compound	symmetry	theory	density [g/cm³]	mean distance to the nearest neighbour [Å]	lattice constant a [Å]	lattice constant c [Å]	mean distance from the Cu site to its 6 nearest neighbours [Å]
CuHfF6	R-3	DFT-PBEsol	4.834	1.993	5.534	13.83	2.002